First-principles data

formula; system; theory; remark; E(neutral) − E(anion) with both at the neutral equilibrium geometry [eV]; E(neutral) − E(anion) at the anion's equilibrium geometry [eV]
gaseous TaCl4I; name: tetrachloroiodotantalum; ωB97M-V//ωB97X-D3(BJ); "not checked against measurements; probably a little low, as the bonds to iodine come out too short"; 2.58; 3.17
gaseous FeI(CO)4; name: tetracarbonyliodoiron; ωB97M-V//ωB97X-D3(BJ); "not checked against measurements; the double hybrid and the other functionals disagree; probably a little low, as the bonds to iodine come out too short"; 1.80; 3.32